- Nb5Ru6Pt (Immm): PET-OMAD-S (machine-learned potential) B_0 248 GPa
- Sc2SbSe (#62): DFT-PBEsol B_0 78 GPa
- TlHfS2F (P21/m): DFT-PBEsol B_0 32 GPa
- CoPtAl2 (#123): DFT (r2SCAN) B_0 203 GPa
- Zr3In2Ga (#123): PET-OMAD-S (machine-learned potential) B_0 102 GPa
- TaV3O10 (P1): CHGNet 0.3.0 (machine-learned potential) B_0 63 GPa
- CsLiMgS2 (#119): PET-OMAD-S (machine-learned potential) B_0 27 GPa
- Ta5WMo4 (P4/mmm): EAM (force field) B_0 222 GPa
- Cs2Pt3S4 (Fmmm): SevenNet-0+D3(BJ) (machine-learned potential) B_0 20 GPa
- Ti2CSb (#194): PET-MAD-S 1.6 (machine-learned potential) B_0 124 GPa
- NiSb2 (#205): SevenNet-0 (machine-learned potential) B_0 95 GPa
- TiCrC (#160): MACE-MPA-0 (machine-learned potential) B_0 161 GPa